Simulation summary

matlockite-type BaFCl, uniaxial [110] strain of +0.5% / HSE06@PBE / calculated smallest direct gap: 6.877 eV
monoclinic Ge1 O7 Si1 Y2 (Cm), uniaxial [001] strain of +1.5% / rSCAN / calculated smallest direct gap: 5.135 eV
InGa2N3 (I-4m2), -1% uniaxial strain along [001] / PBE0@PBE / calculated smallest direct gap: 2.456 eV
Sr2YSbO6 (Fm-3m) / PBEsol / calculated smallest direct gap: 3.707 eV